{"compound": "bare Ru(0001)", "system": "reaction SiMe2Cl2 → SiC2H6* + Cl* + Cl* (SiMe2Cl2 = dichlorodimethylsilane), 1.01 nm² cell", "method": "rev-vdW-DF2//r2SCAN+rVV10", "remark": "r2SCAN+rVV10 missed its lab check on barriers", "activation barrier (from the adsorbed state) [eV]": 0.46, "transition-state energy (relative to the separated reactants) [eV]": -0.22}
{"compound": "Si₂H₆(ads) → SiH₃SiH₂(ads) + H(ads) on Mo(110) at an O precoverage of 8.0 nm⁻²", "system": "1.12 nm² cell", "method": "RPBE//rev-vdW-DF2", "remark": "the layer rearranges into a higher form than its reference, and a lower one may exist", "energy of the transition state relative to the gas-phase reactant [eV]": -1.02}
{"compound": "AlH(CH₃)₂Br_ads → Al(CH₃)₂Br_ads + H_ads on aluminum-terminated Al₃Ti(110)", "method": "rev-vdW-DF2", "remark": "this method puts whole depositions too far uphill; an adsorbate has partly split", "reaction energy (each species adsorbed separately) [eV]": 0.11}
{"compound": "O vacancy near the interfaces of HfO₂ over SiO₂ on Si(001)", "system": "2.7 Å into the amorphous SiO2 from interface 2, the first interface of SiO2 with HfO2, at a site bonded to 2 Si, Fermi level at the VBM of Si, against O2 molecules", "method": "HSE06 hybrid DFT", "remark": "one site in one model; not checked against measurements", "formation energy (charge 0) [eV]": 5.29}
{"compound": "substitutional Cl on the Ni site at the Σ3 (112)[1-10] symmetric tilt grain boundary of CsCl-type NiAl", "system": "substituting for Ni 1.3 Å from the boundary plane, one solute atom per 0.80 nm²", "method": "r2SCAN meta-GGA", "remark": "not checked against measurements", "segregation energy from a substitutional site in bulk NiAl (negative if bound) [eV]": -0.62}
{"compound": "In_i in amorphous Si₃N₄", "system": "charge +2, mean over cells' lowest sites", "method": "r2SCAN meta-GGA", "remark": "this method missed its lab check; a learned potential made the glass; the guest binds to a flaw of the glass in some cells", "distance from In to its nearest atom [Å]": 2.19}
{"compound": "SiO₂ on the polar planes of SiC (4H polytype, model 4)", "system": "O atom (bonded to 2 Si at 1.63 to 1.64 Å with an angle of 134°; 5.4 Å into the amorphous SiO2 from the interface at the C face (000-1) of 4H-SiC) in a stack", "method": "r2SCAN ΔSCF on HSE06 geometries", "remark": "atoms' shifts narrowly missed their lab check; one small model of the interface", "core-level O 1s binding-energy shift (relative to the mean line inside the amorphous SiO2) [eV]": 0.06}
{"compound": "aqueous cleavage of the Ge-Ge bond of GeH2(GeH3)-GeH3 (a cluster model of germanium) by HO2⁻ (keeping its O-O bond)", "system": "3 further explicit waters, etchant at 1 mol/L, direct path with no adduct", "method": "ωB97M-V/SMD//B3LYP-D4", "remark": "this method missed its lab check; the change with temperature is unreliable; ωB97M-V's barriers for Ge and SiGe are far above those from measured etch rates", "Gibbs energy barrier at 80 °C (largest rise from the reactants or any minimum reached first) [kJ/mol]": 114.9, "log10 of the Eyring rate per bond in s⁻¹ (80 °C, 1 mol/L of etchant)": -4.1}
{"compound": "SiH₃Cl adspecies on the Si termination of NiSi₂(111)", "method": "rev-vdW-DF2", "Si-H bond length within the adsorbate [Å]": 1.49, "Si-Cl bond length within the adsorbate [Å]": 2.08}
{"compound": "beta-silicon nitride", "space_group": "No. 176", "system": "point defect S_{N}, charge -3, on the N site with 3 Si at 1.73 to 1.74 Å, atom: S with 2 Si at 2.20 to 2.27 Å and 4 N at 2.64 to 2.81 Å, part of the defect", "method": "r2SCAN ΔSCF", "remark": "such values missed their lab check, which had only other elements", "core-level S 2p binding-energy shift (relative to S on N's site at charge +1) [eV]": -4.93, "initial-state part of the S 2p shift (relative to S on N's site at charge +1) [eV]": -4.40, "final-state (screening) part of the S 2p shift (relative to S on N's site at charge +1) [eV]": -0.53}
{"compound": "[Cu(NH₃)₆]²⁺(aq)", "system": "octahedral, doublet", "method": "B3LYP-D4/C-PCM with no outer waters", "highest harmonic wavenumber [cm-1]": 3576}
{"compound": "amorphous InGaZnO₄", "system": "O atom (bonded to 2 In and 1 Ga; 3.60 Å from the defect) at interstitial H (charge -1; as a hydroxyl; nearest metals Ga at 2.4 Å, Ga at 2.5 Å, Ga at 2.7 Å, In at 2.8 Å and Ga at 2.9 Å)", "method": "r2SCAN meta-GGA", "remark": "such values missed their lab check; a learned potential made the glass; it may ionize in a larger cell; metals trap two of the electrons, and in HSE06 such forms are almost never as stable as charge +1; the sign means little, as η is near 1", "quadrupole coupling C_Q of ¹⁷O [MHz]": 4.39, "field-gradient asymmetry η": 0.98}
{"compound": "wurtzite cadmium sulphide", "system": "point defect Ga_{Cd}", "method": "DD-RSH-CAM + a hydrogenic model with r2SCAN's band mass", "remark": "this method missed its lab check", "transition level above valence band (+1/0) [eV]": 2.78, "transition level below conduction band (+1/0) [eV]": 0.03, "observed": "CdS (P63mc): defect level below the conduction band = 33.1 meV (for Ga, donor), defect level below the conduction band = 0.03 eV (single crystal, for Ga, donor)"}
{"compound": "reaction Ti(C6H6)* → Ti(cyclo[CCHCHCHCHCH])* + H* on Si-terminated C54-TiSi2(111)", "method": "rev-vdW-DF2", "remark": "the barrier may be too low, as DFT didn't follow the whole path", "C-H distance in the transition state (breaking bond) [Å]": 1.89, "magnitude of the transition state's imaginary frequency (rigid slab) [cm-1]": 134, "net Bader charge on the adsorbate in the transition state [e]": -0.05, "zero-point correction to the forward barrier [eV]": -0.19}
{"compound": "a shorted capacitor of tetragonal (P4mm) PbTiO3 (001) between Ni-ended NiAl(001) electrodes", "system": "17 cation planes thick, ending in PbO, CsCl-type NiAl strained to fit the film, abrupt single-domain model, planes counted from the interface that the polarization points away from", "method": "r2SCAN+rVV10", "remark": "not checked against measurements", "density of states at the Fermi level in cation plane 7 [per eV per cation]": 2.7e-06, "density of states at the Fermi level in cation plane 8 [per eV per cation]": 2.1e-06, "density of states at the Fermi level in cation plane 9 [per eV per cation]": 2.4e-07, "density of states at the Fermi level in cation plane 10 [per eV per cation]": 2.1e-06, "density of states at the Fermi level in cation plane 11 [per eV per cation]": 1.2e-06, "density of states at the Fermi level in cation plane 12 [per eV per cation]": 3.5e-05}
{"compound": "gaseous Ta(NtBu)Cl3⁺", "system": "doublet, cation of: (tert-butylimido)trichlorotantalum", "method": "ωB97X-D3(BJ)", "Hirshfeld charge on the Ta atom [e]": 0.75, "Hirshfeld charge on the tert-butylimido ligand [e]": 0.28, "least positive Hirshfeld charge on one Cl atom [e]": -0.01, "most positive Hirshfeld charge on one Cl atom [e]": 0.01, "Hirshfeld spin population on the Ta atom": 0.11, "Hirshfeld spin population on the tert-butylimido ligand": 0.81}
{"compound": "GaAs (gallium(III) arsenide)", "system": "O_{As}-Cu_{Ga}, in its lowest form at each charge", "method": "HSE06 hybrid DFT", "change in formation energy at a hydrostatic volume change of -1.5% (charge 0) [meV]": -138, "change in formation energy at a hydrostatic volume change of +1.5% (charge 0) [meV]": 127, "change in formation energy at -2% biaxial strain in the (001) plane in the most favourable orientation (charge 0) [meV]": -314, "change in formation energy at +2% biaxial strain in the (001) plane in the most favourable orientation (charge 0) [meV]": 107, "change in formation energy at -1% strain under uniaxial stress along [110] in the most favourable orientation (charge 0) [meV]": -128, "change in formation energy at +1% strain under uniaxial stress along [110] in the most favourable orientation (charge 0) [meV]": 2}
{"compound": "(NH)_Se substitutional defect in an isolated InSe monolayer", "method": "HSE06 hybrid DFT", "remark": "the defect holds the carrier little better than the perfect sheet does; such values missed their lab check", "transition level above valence band (+1/0) [eV]": -0.23, "transition level below conduction band (+1/0) [eV]": 2.50, "transition level relative to the vacuum level (+1/0) [eV]": -6.66}
{"compound": "amorphous HfO₂ surface bearing 6.7 OH groups per nm²", "system": "reaction OH* + HCOOH → O2CH* + H2O, 1.19 nm² cell, gas at 10 Pa", "method": "transition-state theory on HSE06-D3(BJ)//r2SCAN+rVV10", "remark": "r2SCAN+rVV10 missed its lab check on sticking probabilities; an upper limit; no saddle was found; one patch of a glass that a learned potential made", "log10 of the net rate per site in s⁻¹, ignoring competing reactions (150 °C)": 4.6, "log10 of the net rate per site in s⁻¹, ignoring competing reactions (250 °C)": 4.5, "log10 of the net rate per site in s⁻¹, ignoring competing reactions (350 °C)": 4.5, "log10 of the net rate per site in s⁻¹, ignoring competing reactions (450 °C)": 4.5}
{"compound": "gaseous Co(PF3)3", "system": "name: tris(trifluorophosphine)cobalt", "method": "binary-encounter-Bethe (BEB) theory on Hartree-Fock orbitals with an ωB97M-V threshold", "remark": "not checked against measurements; Hartree-Fock's electronic state may differ from DFT's", "total electron-impact ionization cross section at 10 eV [Å²]": 0.237, "total electron-impact ionization cross section at 12 eV [Å²]": 0.495, "total electron-impact ionization cross section at 15 eV [Å²]": 0.979, "total electron-impact ionization cross section at 20 eV [Å²]": 2.24, "total electron-impact ionization cross section at 30 eV [Å²]": 7.13, "total electron-impact ionization cross section at 50 eV [Å²]": 13.1}
{"compound": "product complex (PC) for the ligand exchange Rh(CH₂CHCH₂)₃(g) + SiH(CH₃)₃(g) → RhH(CH₂CHCH₂)₂(g) + Si(CH₂CHCH₂)(CH₃)₃(g)", "system": "singlet", "method": "PW6B95-D3(BJ)//ωB97X-D3(BJ)", "remark": "not checked against measurements", "enthalpy at 298 K relative to the separated reactants [kJ/mol]": -17.3}
{"compound": "reactant adduct of the vapor-phase abstraction step Al(CH₃)₂Cl + H → Al(CH₃)₂ + HCl", "system": "doublet", "method": "r2SCAN-D4//ωB97X-D3(BJ)", "remark": "not checked against measurements", "enthalpy at 298 K relative to the separated reactants [kJ/mol]": -50.8}
{"compound": "tin-doped SiGe (F-43m) with a dopant concentration of 7.3×10²⁰ atoms/cm³ (3.12% of the silicon replaced)", "system": "ordered alloy, periodic array of neutral dopants, at the undoped r2SCAN lattice, no spin-orbit coupling", "method": "TASK on r2SCAN geometries", "remark": "the same calculation in HSE06 missed its lab check", "theoretical change in the band gap on doping (between the host-like band edges) [eV]": -0.039}
{"compound": "borophosphosilicate glass (Si₂₈B₆P₄O₇₅, B:P:Si = 3:2:14)", "system": "one He atom, at one cell's bottleneck, in a ring of 5 Si, 1 B, 1 P and 7 O atoms, centred 2.23 Å from the nearest atom of the undisturbed glass, closest contact He to B 2.41 Å", "method": "transition-state theory on r2SCAN+rVV10", "remark": "not checked against measurements; the glass is a bond-switching model; uncertain by an order of magnitude or more; a real film may be far more permeable", "log10 of the permeability in mol/(m s Pa) (that cell's, dilute gas, 25 °C)": -15.8, "log10 of the permeability in mol/(m s Pa) (that cell's, dilute gas, 200 °C)": -14.7, "log10 of the permeability in mol/(m s Pa) (that cell's, dilute gas, 400 °C)": -14.2, "log10 of the permeability in mol/(m s Pa) (that cell's, dilute gas, 900 °C)": -13.6}